DFT results

| Crystal | Case | Theory | Remark | d33 [pm/V] | d31 [pm/V] | d15 [pm/V] | Effective piezoelectric coefficient d33,f of a clamped film along c [pm/V] |
|---|---|---|---|---|---|---|---|
| wurtzite Al0.67Sc0.33N with Ca on 8.33% of the cation sites and O on 8.33% of the anion sites | single-domain, fully relaxed Al28Sc16Ca4N44O4 supercell, one special quasi-random structure | GGA-PBEsol | the same calculation in r2SCAN+rVV10 missed its lab check | 31.7 | -12.0 | -3.7 | 14.51 |